Compound & Symmetry & Case & Functional & Remark & Result \\
\hline
GeGa2Te4 & R-3m, no. 166 & - & r²SCAN+rVV10 & - & density of electronic states g(E) within roughly 0.2 eV on either side of the Fermi level 0.350 states/eV per atom \\
PtPd3Si4 & Pm & +1.2% biaxial strain in the (010) plane & GGA-PBE & - & density of electronic states g(E) within roughly 0.2 eV on either side of the Fermi level 0.272 states/eV per atom; strain energy per atom 2.396 meV atom⁻¹; average in-plane stress (tensile positive) 1.900 GPa \\
MoN (molybdenum mononitride) & P63/mmc, no. 194 & - & GGA-PBEsol & - & density of electronic states g(E) within roughly 0.2 eV on either side of the Fermi level 0.395 states/eV per atom \\
WPbS2Se2 & P2/m, no. 10 & - & r²SCAN+rVV10 & doubtful & density of electronic states g(E) within roughly 0.2 eV on either side of the Fermi level 0.281 states/eV per atom \\
NiPdPtRu3 & Pmm2, no. 25 & (001) plane strained biaxially by +1% & rSCAN & - & density of electronic states g(E) within roughly 0.2 eV on either side of the Fermi level 1.448 states/eV per atom \\
Ni6FeMn & P4/mmm, no. 123 & under uniaxial strain of +3% in the [001] direction & GGA-PBEsol & - & density of electronic states g(E) within roughly 0.2 eV on either side of the Fermi level 0.732 states/eV per atom; spin polarization around the Fermi energy -33.43 %; maximum spin magnetic moment on a single atom 3.053 μ_B \\
In3NPAs & P3m1, no. 156 & - & PBE+D3(BJ) & - & density of electronic states g(E) within roughly 0.2 eV on either side of the Fermi level 0.121 states/eV per atom \\
CdMgSc6C2 & Fm-3m, no. 225 & - & GGA-PBEsol & - & density of electronic states g(E) within roughly 0.2 eV on either side of the Fermi level 1.360 states/eV per atom \\